Computed values

OFR2 gives Te_I in Ag1 Ba2 I1 O6 [R-3, rhombohedral] (1 in every 4 substituted) (remark: doubtful) a total spin magnetic moment of the cell of 0.011 μB and a maximum spin magnetic moment on a single atom of 0.002 μB. PBEsol+D3(BJ)-ATM gives neutral Ir_Na in H6 Ir1 Na1 Ra1 [F-43m, cubic] (36-site supercell) a total spin magnetic moment of the cell of 2 μB and a maximum spin magnetic moment on a single atom of 1.541 μB. DFT (PBEsol) gives Au_W in Ba2 O5 W1 [Pnma, orthorhombic] (1 in every 4 substituted) (remark: doubtful) a total spin magnetic moment of the cell of 0.495 μB and a maximum spin magnetic moment on a single atom of 0.110 μB. r2SCAN meta-GGA predicts that P_O (site 7 of 8) in Cu1 La1 O8 W2 [P-1, triclinic] (1 in every 16 substituted) has a total spin magnetic moment of the cell of 1 μB and a maximum spin magnetic moment on a single atom of 0.335 μB. vdW-DF-cx predicts that a neutral Al vacancy (site 1 of 3) in InAl3P4 [R3m] (32-atom cell) has a total spin magnetic moment of the cell of 0.942 μB and a maximum spin magnetic moment on a single atom of 0.105 μB. DFT (PBEsol) predicts that Sb_Se (4-fold site) in Ag2 Rb2 Se4 Th1 [C2/m, monoclinic] (Sb doping level: 8.33%) (remark: doubtful: the moment doesn't fit the electron count, so bands are partly filled on this k-mesh) has a total spin magnetic moment of the cell of 0.634 μB and a maximum spin magnetic moment on a single atom of 0.136 μB. r2SCAN meta-GGA predicts that Re substituting for Mo in CaMoO4 [C2/c] (1 in 4) has a total spin magnetic moment of the cell of 1 μB and a maximum spin magnetic moment on a single atom of 0.411 μB. r2SCAN meta-GGA gives neutral V_Ag in Ag2 Hg1 O4 [I4_1/a, tetragonal] (28-site supercell) a total spin magnetic moment of the cell of 3 μB and a maximum spin magnetic moment on a single atom of 0.536 μB. HSE06 hybrid DFT gives Ag substituting for Zn in wurtzite ZnS [P63mc] (1 in 18) (remark: doubtful) a total spin magnetic moment of the cell of 1 μB. rev-vdW-DF2 predicts that Hf substituting for Bi (site 2 of 2) in Bi2O2ClBr [P4mm] (1 in 8) (remark: doubtful) has a total spin magnetic moment of the cell of 0.209 μB and a maximum spin magnetic moment on a single atom of 0.023 μB. RS-DDH gives neutral N_i in chromium dinitride (CrN2) [P-6m2, hexagonal] (36-site supercell) a total spin magnetic moment of the cell of 1 μB and a maximum spin magnetic moment on a single atom of 0.561 μB. r2SCAN meta-GGA predicts that neutral Bi_i in Bi2 Cs2 Mg1 Sr1 [P-4m2, tetragonal] (24-site supercell) has a total spin magnetic moment of the cell of 1 μB and a maximum spin magnetic moment on a single atom of 0.187 μB. DFT (PBEsol) gives a neutral H vacancy in KH [Fm-3m] (32-atom cell) a total spin magnetic moment of the cell of 1 μB and a maximum spin magnetic moment on a single atom of 0.014 μB. r2SCAN+D3(BJ) predicts that P substituting for O (site 2 of 3) in SO3 [P21/c] (1 in 24) has a total spin magnetic moment of the cell of 1 μB and a maximum spin magnetic moment on a single atom of 0.358 μB. N12 predicts that neutral Cs_i in Cs2 F6 K1 Mo1 [Fm-3m, cubic] (30-site supercell) has a total spin magnetic moment of the cell of 8 μB and a maximum spin magnetic moment on a single atom of 2.490 μB. r2SCAN meta-GGA predicts that Nb_Mo in Cs3 F3 Mo1 O3 [R3, rhombohedral] (1 in every 4 substituted) has a total spin magnetic moment of the cell of 1 μB and a maximum spin magnetic moment on a single atom of 0.338 μB. r2SCAN meta-GGA gives P substituting for S in a sheet of GdSI (1 in 12) (remark: doubtful: the run may have ended in a false, metastable or unconverged electronic or spin state) a total spin magnetic moment of the cell of 85 μB. DFT (PBEsol) predicts that Rh substituting for Sr (17-fold site) in β-Sr2SiO4 [P21/c] (1 in 8) has a total spin magnetic moment of the cell of 3 μB and a maximum spin magnetic moment on a single atom of 1.936 μB. DFT (PBEsol) gives Se_F (site 3 of 5) in F7 Sr1 Ta1 [P2_1/m, monoclinic] (1 in every 28 substituted) a total spin magnetic moment of the cell of 1 μB and a maximum spin magnetic moment on a single atom of 0.632 μB. r2SCAN meta-GGA predicts that Li_Ge (site 1 of 2) in trigermanium tetranitride (Ge3N4) [P31c, trigonal] (1 in every 12 substituted) has a total spin magnetic moment of the cell of 3 μB and a maximum spin magnetic moment on a single atom of 0.636 μB. DFT (PBEsol) predicts that Ta_Mg in karrooite (magnesium dititanate) (1 in every 6 substituted) (remark: doubtful) has a total spin magnetic moment of the cell of 1 μB. r2SCAN meta-GGA predicts that Ru_In in alpha-copper indium selenide (1 in every 8 substituted) has a total spin magnetic moment of the cell of 1 μB and a maximum spin magnetic moment on a single atom of 0.859 μB. AK13 predicts that Mo substituting for W (site 1 of 2) in Mn3WO6 [R-3] (1 in 4) (remark: not the ground state) has a total spin magnetic moment of the cell of 60 μB, a maximum spin magnetic moment on a single atom of 4.582 μB and a median energy of optical excitations of 3.615 eV. optPBE-vdW predicts that neutral F_i in Ca1 In2 O6 Sn1 [R3, rhombohedral] (30-site supercell) has a total spin magnetic moment of the cell of 0.985 μB and a maximum spin magnetic moment on a single atom of 0.182 μB. mTASK gives Nb substituting for K in KTaO3 [Pm-3m] (1 in 8) (remark: doubtful: the moment doesn't fit the electron count, so bands are partly filled on this k-mesh) a total spin magnetic moment of the cell of 0.889 μB and a maximum spin magnetic moment on a single atom of 1.078 μB. DFT (PBEsol) gives a neutral Ga vacancy in WGa4 [Im-3m] (40-atom cell) (remark: doubtful) a total spin magnetic moment of the cell of 0.476 μB and a maximum spin magnetic moment on a single atom of 0.042 μB. HSE06 hybrid DFT predicts that Cu_Zn (site 3 of 6) in Be1 S4 Te3 Zn6 [Cm, monoclinic] (1 in every 12 substituted) (remark: doubtful) has a total spin magnetic moment of the cell of 0.000 μB and a maximum spin magnetic moment on a single atom of 0.000 μB. r2SCAN+rVV10 predicts that neutral V_Cr in Cr1 Se4 Te2 W2 [P3m1, trigonal] (36-site supercell) (remark: doubtful: the moment doesn't fit the electron count, so bands are partly filled on this k-mesh) has a total spin magnetic moment of the cell of 6.99 μB and a maximum spin magnetic moment on a single atom of 2.853 μB. r2SCAN+D3(BJ)-ATM gives neutral V_Ba in Ba1 Ca2 P2 [P-3m1, trigonal] (45-site supercell) a total spin magnetic moment of the cell of 1.999 μB and a maximum spin magnetic moment on a single atom of 0.180 μB. HISS predicts that Pd_Pb in clausthalite (lead monoselenide) (1 in every 16 substituted) (remark: doubtful: the k-mesh, or the interpolation on it, may be too coarse) has a total spin magnetic moment of the cell of 2 μB and a maximum spin magnetic moment on a single atom of 1.107 μB. DFT (PBEsol) gives neutral Ar_i in Mg1 O6 Sc2 V1 [P1, triclinic] (30-site supercell) a total spin magnetic moment of the cell of 3 μB and a maximum spin magnetic moment on a single atom of 0.813 μB. PBEsol+SOC gives neutral Y_In (site 2 of 2) in Br6 In2 K1 Y1 [R3, rhombohedral] (30-site supercell) a total spin magnetic moment of the cell of 1.999 μB, a maximum spin magnetic moment on a single atom of 0.469 μB and a magnitude of the largest atomic orbital magnetic moment of 0.007 μB.